Simulation summary

Ba2Cu2Sn (space group C2/c) / DFT (r2SCAN) / Ba 5d PDOS at EF (states/eV/Ba atom): 0.11 / Cu 3d PDOS at EF (states/eV/Cu atom): 0.016 / Sn 5s PDOS at EF (states/eV/Sn atom): 0.008 / Sn 5p PDOS at EF (states/eV/Sn atom): 0.088